First-principles data

Mo₂AuN (space group R-3m) was studied in r2SCAN, where its computed band gap equals 0.0 eV.

strontium carbide (space group P3₁21) was studied in HSE06 with spin-orbit coupling where it matters, over all directions, where its CBM effective mass equals 0.57 m0.

Within r2SCAN+rVV10, HgS5 (space group P-4b2) is found to have a volume per atom of 29 Å3/atom.

Within r2SCAN, hydrogen at an interstitial site in OsBeSi (space group Pnma) is found to have a binding energy of a single interstitial H atom of -1.53 eV, a partial atomic volume of a single added H atom of 3.6 Å³ and a net spin moment change of the simulation cell after inserting one hydrogen atom of 0.00 μ_B.

Within r2SCAN+rVV10, the (210) surface of RbLaTi2O6 (space group Pm-3m) is found to have a surface energy of 1.4 J/m².

Within r2SCAN, CsPa₃O₂N₄ (space group P-3m1) is found to have a density of 9.52 g/cc, a decomposition energy (negative if stable) of 24 meV per atom and an energy of cohesion of 6.78 eV/atom.

The (010) surface of Cs2W2O7 (space group P21/c) was studied in r2SCAN+U+rVV10, where its ionization energy equals 4.9 eV.

Within r2SCAN, the (001) facet of ordered Ta₀.₅Nb₀.₅ (space group P4₂/mmc) is found to have an E_vac − E_F of 3.8 eV.

Within r2SCAN, the (100) facet of KBa₇In₄Nb₄O₂₄ (space group P-43m) is found to have a surface energy of 1.1 J/m².

Within HSE06, CaTa₂O₄ (space group Pbcm) is found to have a formation enthalpy of -2.8 eV/atom.

Within r2SCAN, AcTeBr (space group Pnma) is found to have a formation enthalpy of -2.1 eV/atom.

Within r2SCAN, CuMoSBr (space group P6₃/m) is found to have a total magnetic moment per atom of 0.0 μB per atom.

Within r2SCAN, Y2PdSn6 (space group Cmmm) is found to have a lowest antisite pair formation energy of 2.02 eV.

Within r2SCAN, the (111) facet of NiAlGe (space group F-43m) (no spin) is found to have a surface energy of 1.4 J/m².

The (10-10) surface of W2Co3Si (space group P63/mmc) was studied in r2SCAN, where its E_vac − E_F equals 4.9 eV.

A neutral manganese vacancy in MnNi₃Al₄ (space group P4/mmm) was studied in r2SCAN, where its change in total cell magnetization due to one vacancy equals 3.43 μ_B.